r2SCAN run on Ga16 Hf32 O1 (space group I4̄2m), nonmagnetic calculation finished: density = 11.99 g cm⁻³, cohesion energy = 5.70 eV atom⁻¹, density of states at the Fermi energy = 0.81 per eV per atom
r2SCAN run on Ti4Ga2C3 (space group R-3m) finished: density = 5.30 g cm⁻³, cohesion energy = 6.07 eV atom⁻¹, density of states at the Fermi energy = 0.366 per eV per atom
r2SCAN run on NiBe7Zn4 (space group R-3m) finished: density = 5.33 g cm⁻³, energy relative to the most stable decomposition products = 32 meV per atom, cohesion energy = 3.19 eV atom⁻¹, density of states at the Fermi energy = 0.15 per eV per atom
r2SCAN run on aluminium selenide (space group Imm2) finished: density = 3.81 g cm⁻³, energy relative to the most stable decomposition products = -40 meV per atom, cohesion energy = 3.95 eV atom⁻¹; vs experiment: Al2Se3 (phase not stated): cohesive energy = 3.93 eV per atom (heats of formation); Al2Se3 (α): density = 3.91 g/cm³